First-principles data

Calculations on gaseous GeCl3Br (name: bromotrichlorogermane) with r2SCAN-D4//ωB97X-D3(BJ) (remark: not checked against measurements) yield an IE_ad of 10.63 eV, a vertical EA of 1.00 eV, an adiabatic electron affinity (AEA) of 2.22 eV and a vertical detachment energy of the anion of 3.54 eV.

Calculations on gaseous GeCl2(OtBu) (name: (tert-butoxo)dichlorogermanium) with ωB97M-V//ωB97X-D3(BJ) (remark: not checked against measurements; the ion is at best metastable) yield an IE_ad of 7.71 eV.

With r2SCAN-D4//ωB97X-D3(BJ), we obtain for gaseous LaCl2 (name: lanthanum dichloride) (remark: not checked against measurements) an IE_ad of 5.93 eV, a vertical EA of 0.92 eV, an adiabatic electron affinity (AEA) of 1.19 eV and a vertical detachment energy of the anion of 1.27 eV.

Calculations on gaseous FeCl(CO)4 (name: tetracarbonylchloroiron) with ωB97M-V//ωB97X-D3(BJ) (remark: not checked against measurements; far from the other functionals; a ground state's spin is unsure) yield an IE_ad of 7.92 eV.